{"formula": "La2MgPd2(110) surface", "sg": "P4/mbm, no. 127", "case": "outermost layer La, subsurface 2 Mg and, on the other side, outermost layer Pd, subsurface La2Pd2", "xc": "r2SCAN", "mean surface excess energy per unit area [J/m²]": 1.07, "mean direction-averaged surface stress (tensile positive) [N/m]": 0.4}